AlCl adsorbed on the η2-phase CuAl (001) surface, Al/Cu-terminated, in the b < c < a cell setting, 1.23 nm² cell
functional: RPBE//rev-vdW-DF2
remark: not checked against measurements; at best metastable in rev-vdW-DF2
mean adsorption energy per adsorbate at 9.7 per nm² (negative values mean binding): -1.37 eV

NO on RuAl(110) with mixed Al/Ru termination, 1.01 nm² cell
functional: r²SCAN+rVV10//rev-vdW-DF2
remark: not checked against measurements; at best metastable in rev-vdW-DF2; the slab's lower magnetic state isn't used
mean adsorption energy per adsorbate at 9.9 per nm² (negative values mean binding): -2.50 eV
mean adsorption energy per adsorbate at 15.8 per nm² (negative values mean binding): -1.69 eV

an adlayer of chd on Ir(100), 1.86 nm² cell, chd: 1,3-cyclohexadiene
functional: rev-vdW-DF2
remark: not checked against measurements; a forced packing, past saturation
mean adsorption energy per adsorbate at 3.2 per nm² (negative values mean binding): -2.20 eV
mean adsorption energy per adsorbate at 4.3 per nm² (negative values mean binding): -1.31 eV

adsorbed layer of CO on Al-terminated Ni2Al3(10-11), 1.21 nm² cell
functional: optB88-vdW//rev-vdW-DF2
remark: not checked against measurements; lies above a mixture of thinner and denser layers in rev-vdW-DF2
mean adsorption energy per adsorbate at 8.3 per nm² (negative values mean binding): -0.90 eV

PF3 overlayer on Rh(100), 1.16 nm² cell
functional: r²SCAN+rVV10//rev-vdW-DF2
mean adsorption energy per adsorbate at 6.0 per nm² (negative values mean binding): -2.01 eV
mean adsorption energy per adsorbate at 6.9 per nm² (negative values mean binding): -1.75 eV